When a neutral palladium-on-aluminum antisite defect in Pd9Al2Bi [P4/mmm] (periodic cell with 48 atoms) is calculated with GGA-PBEsol, the DOS within ~0.4 eV of EF is 0.691 states/eV per atom.
When In substituting for Ge (next to 6 Cu and 3 Sc) in ScCuGe [P-62m] (5.56% In) is calculated with vdW-DF3-opt2, the DOS within ~0.4 eV of EF is 0.264 states/eV per atom.
When nickel incorporated on the aluminum sublattice in cubic Laves phase ytterbium dialuminide (sublattice concentration 1/16) is calculated with r2SCAN+rVV10, the DOS within ~0.4 eV of EF is 2.945 states/eV per atom.
We ran GGA-PBEsol on InGa4As2Sb3 [R3m] (remark: doubtful: it relaxed to a cell whose proportions differ from the given one's by over 8%) and found that its DOS within ~0.4 eV of EF is 0.043 states/eV per atom.
We ran r2SCAN+rVV10 on a neutral vacant selenium site in MnNiSe2 [P-3m1] (periodic cell with 36 atoms) and found that its DOS within ~0.4 eV of EF is 0.539 states/eV per atom, its spin polarisation in the vicinity of the Fermi level is -20.33 %, its total spin moment ms of the cell is 57.37 Bohr magnetons and its largest local spin magnetic moment μ_spin is 4.546 Bohr magnetons.
We ran HSE on phosphorus incorporated on the bismuth sublattice in Zr6Bi2As [P31m] (sublattice concentration 1/6) and found that its DOS within ~0.4 eV of EF is 0.583 states/eV per atom.
When V2W [P63/mmc] is calculated with GGA-PBEsol, the DOS within ~0.4 eV of EF is 0.812 states/eV per atom, the VRH shear modulus G is 101.0 GPa, the Hill Young's modulus EH is 267.1 GPa, the stiffness matrix element C11 is 393.5 GPa, the stiffness matrix element C12 is 181.7 GPa and the stiffness matrix element C13 is 184.3 GPa.
When mercury incorporated on the aluminum sublattice (site 6 of 6) in Ga2Al6N7P [P3m1] (sublattice concentration 1/18) is calculated with GGA-PBEsol, the DOS within ~0.4 eV of EF is 0.025 states/eV per atom.
We ran GGA-PBEsol on an arsenic substitutional in body-centered cubic columbium (doped with 3.12% arsenic) and found that its DOS within ~0.4 eV of EF is 1.207 states/eV per atom.
When SrCaPd6Ga [Cm] is calculated with LDA, the DOS within ~0.4 eV of EF is 0.406 states/eV per atom.
When a neutral molybdenum self-interstitial in Ta2Mo4C3 [C2/m] (periodic cell with 27 atoms) is calculated with GGA-PBEsol, the DOS within ~0.4 eV of EF is 0.487 states/eV per atom.
We ran GGA-PBEsol on a neutral gallium-on-antimony antisite defect in Ca4GaSb [P4/mmm] (periodic cell with 24 atoms) and found that its DOS within ~0.4 eV of EF is 0.659 states/eV per atom.